Simulation summary

Hg$_2$P$_2$O$_7$·2H$_2$O (P$\bar{1}$, No. 2), lithium on the mercury site (Li$_\text{Hg}$), chemical potentials from equilibrium with the compound's decomposition products, position 2i, (x, y, z) = (0.19, 0.23, 0.02) / r²SCAN with HSE06 band edges (remark: further charges may be stable) / defect formation energy E^f for a mid-gap Fermi level: 0.93 eV
Hf3N4 (C2/m), interstitial Li, in the growth that favours it most / r²SCAN with HSE06 band edges / defect formation energy E^f for a mid-gap Fermi level: -0.74 eV
dolomite-type MgSn(BO$_3$)$_2$, fluorine on the oxygen site (F$_\text{O}$), defect formation energy minimized over growth conditions / r²SCAN with HSE06 band edges / defect formation energy E^f for a mid-gap Fermi level: 0.88 eV
Ba$_2$TeSe$_2$ (I4/mmm, No. 139), phosphorus on the selenium site (P$_\text{Se}$), defect formation energy minimized over growth conditions / r²SCAN+rVV10 with HSE06 band edges / defect formation energy E^f for a mid-gap Fermi level: 2.05 eV